First-principles data

When tetragonal HfNi2Si2 [I4/mmm] (Fuchs–Sondheimer p = 0, no grain-boundary scattering, averaged over orientations) is calculated with PBEsol + a Boltzmann size-effect model (remark: not checked against measurements; its bulk resistivity comes from a calculation that missed its lab check), the electrical resistivity at T = 295 K for a square cross-section interconnect line with 5 nm width is 33.1 μΩ·cm, the electrical resistivity at T = 295 K for a square cross-section interconnect line with 10 nm width is 22.8 μΩ·cm, the electrical resistivity at T = 295 K for a square cross-section interconnect line with 20 nm width is 17.6 μΩ·cm and the electrical resistivity at T = 295 K for a square cross-section interconnect line with 50 nm width is 14.6 μΩ·cm.